crystal, space group, measured, functional, aggregate compressional wave velocity V_P [km s⁻¹], shear sound speed (polycrystalline) [km s⁻¹], Debye temperature (elastic) [K]
Sc₃In₃Ga₂BAl₃N₁₂, P3, -, PBEsol, 7.208, 3.694, 535.2
zinc-blende GaP, -, "longitudinal speed of sound 6.32 km/s (298 K), transverse speed of sound 3.75 km/s, Debye temperature 446 K (sphalerite)", PET-OMAD-S (machine-learned potential), 5.764, 3.286, 399.9
Al4AsP3, P-43m, -, PET-OMAD-S+D3(BJ) (machine-learned potential), 6.994, 3.792, 460.4
rock-salt CaTe, -, -, PBE, 4.027, 2.362, 243.9